Calculated properties

[RPBE] Rh(111) (ε = +2%, T = 135 °C, p = 100 Pa): lowest exchange energy with the second layer = 0.00 eV, barrier of O + H = 1.25 eV, barrier of OH + H = 0.86 eV
[RPBE] Ag3Pd/Ag(111), 150 °C, 100 Pa: lowest exchange energy with the second layer = -0.19 eV, barrier of O + H = 0.69 eV
[RPBE] Pt3Pd-covered Ru(0001) at P = 2000 Pa and T = 60 °C: lowest exchange energy with the second layer = 1.11 eV, barrier of O + H = 0.85 eV, barrier of OH + H = 0.35 eV
[VASP (RPBE)] Ir3Sn/Ir(111) at +1% strain, 150 °C: lowest exchange energy with the second layer = 0.93 eV, CO adsorption energy = -1.41 eV, C-O stretch of atop CO = 2039 cm⁻¹, CO coverage = 0.27 ML
[RPBE] Pt overlayer on Co/Ru(0001) held at 1 Pa and 25 °C: lowest exchange energy with the second layer = 0.44 eV, barrier of O + H = 0.51 eV, barrier of OH + H = 0.14 eV
[our DFT code (PBE)] Cu3Au on Cu(111) at a strain of −1%, a temperature of 150 °C and a pressure of 100 Pa: lowest exchange energy with the second layer = 0.69 eV, barrier of O + H = 0.83 eV, log10 of the cleaning time in seconds = 2.73
[RPBE] Rh3Pt on Ru(0001) at a strain of −2%, a temperature of 320 °C and a pressure of 10000 Pa: lowest exchange energy with the second layer = 0.45 eV, barrier of O + H = 1.05 eV, barrier of OH + H = 0.67 eV
[VASP (RPBE)] Cu3Pt on Cu(111) at a strain of +2%, a temperature of 400 °C and a pressure of 100 Pa: lowest exchange energy with the second layer = 0.16 eV, barrier of O + H = 1.03 eV, log10 of the cleaning time in seconds = -1.18
[VASP (RPBE)] Pt3Al on Co/Ru(0001) at a temperature of 200 °C: lowest exchange energy with the second layer = -0.01 eV, M-CO stretch of atop CO = 431 cm⁻¹, C-O stretch of atop CO = 2059 cm⁻¹, desorption temperature = 183 K, CO coverage = 0.00 ML
[VASP (RPBE)] Pt3Au on Pt(111) at 250 °C: lowest exchange energy with the second layer = 0.37 eV, CO adsorption energy = -1.38 eV, M-CO stretch of atop CO = 500 cm⁻¹, C-O stretch of atop CO = 2080 cm⁻¹
[RPBE] Os(0001) (ε = +1.8%, T = 280 °C, p = 10000 Pa): lowest exchange energy with the second layer = 0.00 eV, barrier of O + H = 1.67 eV, barrier of OH + H = 0.85 eV